DFT results

ωB97M(2) with measured sublimation enthalpies run on reaction 1/2 [RhCl(CO)2]2(g) + 1/2 chd(g) → Rh(s) + 1/2 C6H6(g) + 2 CO(g) + HCl(g), chd: 1,3-cyclohexadiene (remark: the same calculation in ωB97M-V missed its lab check) finished: reaction enthalpy at 298 K = 0.96 eV
scalar-relativistic r²SCAN run on isolated neutral S–Ga atom pair, lowest electronic state found finished: highest occupied orbital energy (1.1 Å apart) = -4.34 eV, highest occupied orbital energy (1.2 Å apart) = -4.77 eV, highest occupied orbital energy (1.3 Å apart) = -5.20 eV, highest occupied orbital energy (1.4 Å apart) = -5.58 eV, highest occupied orbital energy (1.5 Å apart) = -5.91 eV, highest occupied orbital energy (1.6 Å apart) = -6.18 eV